Within r²SCAN shifted to the HSE06 gap, tetragonal Ba2CoN2 (space group I4/mmm, No. 139) is found to have a computed absorption onset relative to the band gap of 0.31 eV, a direct absorption onset at α = 10 μm⁻¹ of 2.49 eV, a coefficient of direct absorption for 589 nm light of 0.42 per μm and a maximum theoretical PV efficiency for a 0.5-micrometer-thick absorber (direct absorption only) of 18.0 %.
Within r²SCAN+rVV10 shifted to the HSE06 gap, triclinic C36H22F10 (space group P-1, No. 2) is found to have a computed absorption onset relative to the band gap of 0.09 eV and a coefficient of direct absorption for 589 nm light of 1.1 per μm.
Within r²SCAN shifted to the HSE06 gap, orthorhombic Sr5TaN4F2 (space group Amm2, No. 38) is found to have a computed absorption onset relative to the band gap of 0.34 eV, a direct absorption onset at α = 10 μm⁻¹ of 1.51 eV, a coefficient of direct absorption for 589 nm light of 7.5 per μm and a maximum theoretical PV efficiency for a 0.5-micrometer-thick absorber (direct absorption only) of 22.3 %.
Within r²SCAN+rVV10 shifted to the HSE06 gap, tetragonal Cs2PdAt2Cl4 (space group I4/mmm, No. 139) is found to have a computed absorption onset relative to the band gap of 0.29 eV and a coefficient of direct absorption for 589 nm light of 43 per μm.
Within r²SCAN shifted to the HSE06 gap, monoclinic Fr3BiF7 (space group Cm, No. 8) is found to have a computed absorption onset relative to the band gap of 0.13 eV, a direct absorption onset at α = 10 μm⁻¹ of 1.47 eV and a maximum theoretical PV efficiency for a 0.5-micrometer-thick absorber (direct absorption only) of 4.1 %.
Within r²SCAN shifted to the HSE06 gap, KNa3Au2As2 (space group Pm) is found to have a computed absorption onset relative to the band gap of 0.35 eV and a coefficient of direct absorption for 589 nm light of 22 per μm.
hexagonal Y3AlTiS7 (space group P6_3, No. 173) was studied in r²SCAN shifted to the HSE06 gap, where its computed absorption onset relative to the band gap equals 0.02 eV, its direct absorption onset at α = 10 μm⁻¹ equals 1.13 eV, its coefficient of direct absorption for 589 nm light equals 2.7 per μm and its maximum theoretical PV efficiency for a 0.5-micrometer-thick absorber (direct absorption only) equals 31.1 %.
monoclinic Ag3NpCl7 (space group Cm, No. 8) was studied in r²SCAN+rVV10 shifted to the HSE06 gap, where its computed absorption onset relative to the band gap equals 0.11 eV.
triclinic LiAg2PbF8 (space group P1, No. 1) was studied in r²SCAN shifted to the HSE06 gap, where its computed absorption onset relative to the band gap equals 0.03 eV, its direct absorption onset at α = 10 μm⁻¹ equals 1.28 eV, its coefficient of direct absorption for 589 nm light equals 2.4 per μm and its maximum theoretical PV efficiency for a 0.5-micrometer-thick absorber (direct absorption only) equals 30.7 %.
Within r²SCAN+U shifted to the HSE06 gap, monoclinic Sr2VWO6 (space group C2/m, No. 12) is found to have a computed absorption onset relative to the band gap of 0.16 eV, a direct absorption onset at α = 10 μm⁻¹ of 1.18 eV, a coefficient of direct absorption for 589 nm light of 1.3 per μm and a maximum theoretical PV efficiency for a 0.5-micrometer-thick absorber (direct absorption only) of 25.9 %.
monoclinic Cs5N2I4 (space group P2/m, No. 10) was studied in r²SCAN+rVV10 shifted to the HSE06 gap, where its computed absorption onset relative to the band gap equals 0.54 eV, its coefficient of direct absorption for 589 nm light equals 0.00 per μm and its maximum theoretical PV efficiency for a 0.5-micrometer-thick absorber (direct absorption only) equals 9.4 %.
Within r²SCAN+U shifted to the HSE06 gap, monoclinic strontium molybdate(IV) (space group C2/m, No. 12) is found to have a computed absorption onset relative to the band gap of 0.26 eV and a coefficient of direct absorption for 589 nm light of 21 per μm.
Within r²SCAN+U shifted to the HSE06 gap, LaCe2O4I (space group P4/mmm) is found to have a computed absorption onset relative to the band gap of 1.04 eV, a direct absorption onset at α = 10 μm⁻¹ of 5.97 eV, a coefficient of direct absorption for 589 nm light of 0.00 per μm and a maximum theoretical PV efficiency for a 0.5-micrometer-thick absorber (direct absorption only) of 5.7 %.
Within r²SCAN+rVV10 shifted to the HSE06 gap, monoclinic Cs8Au3Br4 (space group C2/m, No. 12) is found to have a computed absorption onset relative to the band gap of 0.16 eV and a maximum theoretical PV efficiency for a 0.5-micrometer-thick absorber (direct absorption only) of 7.7 %.
Within r²SCAN+rVV10 shifted to the HSE06 gap, monoclinic Rb6I5 (space group C2/m, No. 12) is found to have a computed absorption onset relative to the band gap of 0.18 eV, a direct absorption onset at α = 10 μm⁻¹ of 0.88 eV, a coefficient of direct absorption for 589 nm light of 8.4 per μm and a maximum theoretical PV efficiency for a 0.5-micrometer-thick absorber (direct absorption only) of 10.1 %.
triclinic LiFe2Br8 (space group P-1, No. 2) was studied in r²SCAN+U+rVV10 shifted to the HSE06 gap, where its computed absorption onset relative to the band gap equals 0.02 eV, its direct absorption onset at α = 10 μm⁻¹ equals 1.47 eV, its coefficient of direct absorption for 589 nm light equals 6.2 per μm and its maximum theoretical PV efficiency for a 0.5-micrometer-thick absorber (direct absorption only) equals 32.9 %.
Within r²SCAN shifted to the HSE06 gap, monoclinic K4Ru2H7P4O18 (space group P2_1/c, No. 14) is found to have a computed absorption onset relative to the band gap of 0.00 eV, a direct absorption onset at α = 10 μm⁻¹ of 1.96 eV, a coefficient of direct absorption for 589 nm light of 0.00 per μm and a maximum theoretical PV efficiency for a 0.5-micrometer-thick absorber (direct absorption only) of 3.8 %.
Within r²SCAN+rVV10 shifted to the HSE06 gap, triclinic Te2I2Br2 (space group P1, No. 1) is found to have a computed absorption onset relative to the band gap of 0.18 eV and a coefficient of direct absorption for 589 nm light of 14 per μm.
Within r²SCAN+U+rVV10 shifted to the HSE06 gap, KPuVBr6 (space group P-31c) is found to have a computed absorption onset relative to the band gap of 0.07 eV, a direct absorption onset at α = 10 μm⁻¹ of 5.08 eV, a coefficient of direct absorption for 589 nm light of 0.00 per μm and a maximum theoretical PV efficiency for a 0.5-micrometer-thick absorber (direct absorption only) of 5.4 %.
triclinic FeMo2O8(O2) (space group P-1, No. 2) was studied in r²SCAN+rVV10 shifted to the HSE06 gap, where its computed absorption onset relative to the band gap equals 0.02 eV, its direct absorption onset at α = 10 μm⁻¹ equals 2.74 eV, its coefficient of direct absorption for 589 nm light equals 0.00 per μm and its maximum theoretical PV efficiency for a 0.5-micrometer-thick absorber (direct absorption only) equals 8.8 %.
Within r²SCAN+rVV10 shifted to the HSE06 gap, Li2Pb3USe6 (space group C2/m) is found to have a computed absorption onset relative to the band gap of 0.10 eV, a coefficient of direct absorption for 589 nm light of 3.5 per μm and a maximum theoretical PV efficiency for a 0.5-micrometer-thick absorber (direct absorption only) of 16.4 %.
triclinic V3TeBr4Cl3 (space group P1, No. 1) was studied in r²SCAN+U+rVV10 shifted to the HSE06 gap, where its computed absorption onset relative to the band gap equals 0.05 eV, its direct absorption onset at α = 10 μm⁻¹ equals 2.54 eV, its coefficient of direct absorption for 589 nm light equals 6.7 per μm and its maximum theoretical PV efficiency for a 0.5-micrometer-thick absorber (direct absorption only) equals 22.4 %.
monoclinic BiGaV2S6 (space group P2_1/m, No. 11) was studied in r²SCAN+rVV10 shifted to the HSE06 gap, where its computed absorption onset relative to the band gap equals 0.00 eV, its direct absorption onset at α = 10 μm⁻¹ equals 1.82 eV, its coefficient of direct absorption for 589 nm light equals 10 per μm and its maximum theoretical PV efficiency for a 0.5-micrometer-thick absorber (direct absorption only) equals 29.3 %.
Within r²SCAN+rVV10 shifted to the HSE06 gap, triclinic TaSe4Cl6 (space group P-1, No. 2) is found to have a computed absorption onset relative to the band gap of 0.11 eV, a direct absorption onset at α = 10 μm⁻¹ of 1.23 eV, a coefficient of direct absorption for 589 nm light of 0.66 per μm and a maximum theoretical PV efficiency for a 0.5-micrometer-thick absorber (direct absorption only) of 23.1 %.
OsOBr2 (space group Immm) was studied in r²SCAN+rVV10 shifted to the HSE06 gap, where its computed absorption onset relative to the band gap equals 0.10 eV.
monoclinic Cs3Sr2NpSe6 (space group C2/m, No. 12) was studied in r²SCAN+rVV10 shifted to the HSE06 gap, where its computed absorption onset relative to the band gap equals 0.31 eV, its direct absorption onset at α = 10 μm⁻¹ equals 2.09 eV, its coefficient of direct absorption for 589 nm light equals 11 per μm and its maximum theoretical PV efficiency for a 0.5-micrometer-thick absorber (direct absorption only) equals 23.7 %.
monoclinic Ca6ON2F3 (space group C2/m, No. 12) was studied in r²SCAN shifted to the HSE06 gap, where its computed absorption onset relative to the band gap equals 0.28 eV, its direct absorption onset at α = 10 μm⁻¹ equals 1.62 eV, its coefficient of direct absorption for 589 nm light equals 4.9 per μm and its maximum theoretical PV efficiency for a 0.5-micrometer-thick absorber (direct absorption only) equals 24.0 %.
triclinic C9H11N3S2 (space group P-1, No. 2) was studied in r²SCAN+rVV10 shifted to the HSE06 gap, where its computed absorption onset relative to the band gap equals 0.16 eV.
monoclinic MgGaAs (space group C2, No. 5) was studied in r²SCAN shifted to the HSE06 gap, where its computed absorption onset relative to the band gap equals 0.20 eV and its coefficient of direct absorption for 589 nm light equals 16 per μm.
Within r²SCAN+rVV10 shifted to the HSE06 gap, K8Br4Cl3 (space group C2/m) is found to have a computed absorption onset relative to the band gap of 0.24 eV, a direct absorption onset at α = 10 μm⁻¹ of 1.12 eV, a coefficient of direct absorption for 589 nm light of 17 per μm and a maximum theoretical PV efficiency for a 0.5-micrometer-thick absorber (direct absorption only) of 11.0 %.
Within r²SCAN+U shifted to the HSE06 gap, tetragonal Rb2NaNiF6 (space group I4/mmm, No. 139) is found to have a computed absorption onset relative to the band gap of 0.08 eV, a direct absorption onset at α = 10 μm⁻¹ of 5.23 eV and a maximum theoretical PV efficiency for a 0.5-micrometer-thick absorber (direct absorption only) of 2.2 %.
Within r²SCAN+rVV10 shifted to the HSE06 gap, monoclinic Cs2NpPu2Se6 (space group C2/m, No. 12) is found to have a computed absorption onset relative to the band gap of 0.12 eV, a direct absorption onset at α = 10 μm⁻¹ of 2.12 eV, a coefficient of direct absorption for 589 nm light of 7.3 per μm and a maximum theoretical PV efficiency for a 0.5-micrometer-thick absorber (direct absorption only) of 22.9 %.